Simulation summary

At the r²SCAN+rVV10 level, Si3N4(0001) (P63/m) grown on Xe(111) (Fm-3m), coincidence cell 2 shows an ideal work of separation (W_sep) of 0.276 J m⁻², a minimum atom–atom distance between film and substrate of 3.30 Å and an interface dipole potential step ΔV of 1.13 eV.
At the r²SCAN+rVV10 level, Pm-3n Nb3Pt(110) on R-3m KBiS2(10-14) (remark: this method failed a lab check: work of separation) shows an ideal work of separation (W_sep) of 2.88 J m⁻².
At the r²SCAN+rVV10 level, P63/mcm Ta5N6(10-10) on P63/m Ti3Se4(10-10) shows an ideal work of separation (W_sep) of 2.94 J m⁻², a minimum atom–atom distance between film and substrate of 1.96 Å and a ΔΦ (Ta5N6 relative to Ti3Se4) of -0.517 eV.
According to r²SCAN+rVV10, LuRh2(110) (Fd-3m) grown on InAs(110) (F-43m) (remark: this method failed a lab check: work of separation) has an ideal work of separation (W_sep) of 2.55 J m⁻².
According to r²SCAN+rVV10, ScAlN2(110) (Pmc21) [wurtzite (10-10)] grown on Ca3SiO(100) (Pnma) has an ideal work of separation (W_sep) of 1.67 J m⁻², a minimum atom–atom distance between film and substrate of 2.38 Å and an interface dipole potential step ΔV of 0.240 eV.
At the r²SCAN+rVV10 level, ZrSe3(001) (P21/m) grown on CoF2(100) (P42/mnm) shows an ideal work of separation (W_sep) of 0.229 J m⁻², a minimum atom–atom distance between film and substrate of 3.10 Å and an interface dipole potential step ΔV of -0.207 eV.
At the r²SCAN+rVV10 level, Pnma PrScO3(100) on F-43m ZnSe(110) shows an ideal work of separation (W_sep) of 1.22 J m⁻², a minimum atom–atom distance between film and substrate of 1.95 Å and an interface dipole potential step ΔV of -1.10 eV.
According to r²SCAN+rVV10, LaYO3(100) (Pnma) grown on SrHCl(001) (P4/nmm) has an ideal work of separation (W_sep) of 0.487 J m⁻², a minimum atom–atom distance between film and substrate of 2.33 Å and an interface dipole potential step ΔV of -0.946 eV.
At the r²SCAN+rVV10 level, TiW(100) (Fd-3m) [bcc (100)] grown on TiSi(001) (Pnma), coincidence cell 4 shows an ideal work of separation (W_sep) of 4.03 J m⁻², a minimum atom–atom distance between film and substrate of 2.43 Å and a ΔΦ (TiW relative to TiSi) of -0.0498 eV.
According to r²SCAN+rVV10, CdS(10-10) (P63mc) grown on As2Te3(100) (C2/m) has an ideal work of separation (W_sep) of 0.253 J m⁻², a minimum atom–atom distance between film and substrate of 3.09 Å and an interface dipole potential step ΔV of 0.686 eV.
At the r²SCAN+rVV10 level, Cccm SrGa2Te4(010) on P63/mmc WSe2(0001) shows an ideal work of separation (W_sep) of 0.308 J m⁻², a minimum atom–atom distance between film and substrate of 3.36 Å and an interface dipole potential step ΔV of -0.104 eV.
According to r²SCAN+rVV10, TiN(100) (Fm-3m) grown on YN(100) (Fm-3m) (remark: this method failed a lab check: work of separation) has an ideal work of separation (W_sep) of 1.03 J m⁻².
At the r²SCAN+rVV10 level, Be(10-11) (P63/mmc) grown on BiInO3(100) (Pna21), coincidence cell 3 (remark: this method failed a lab check: work of separation) shows an ideal work of separation (W_sep) of 2.31 J m⁻².
According to r²SCAN+rVV10, GaF3(11-20) (R-3c) grown on MgF2(101) (P42/mnm) has an ideal work of separation (W_sep) of 1.65 J m⁻², a minimum atom–atom distance between film and substrate of 1.94 Å and an interface dipole potential step ΔV of 1.97 eV.
At the r²SCAN+rVV10 level, I41/amd Sn(100) on Pm-3m NiAl(110) shows an ideal work of separation (W_sep) of 1.57 J m⁻², a minimum atom–atom distance between film and substrate of 2.55 Å and a ΔΦ (Sn relative to NiAl) of -0.683 eV.
At the r²SCAN+rVV10 level, ScAl3(111) (Pm-3m) grown on Pt2Ge(11-21) (P-62m) shows an ideal work of separation (W_sep) of 3.36 J m⁻², a minimum atom–atom distance between film and substrate of 2.42 Å and a ΔΦ (ScAl3 relative to Pt2Ge) of -0.877 eV.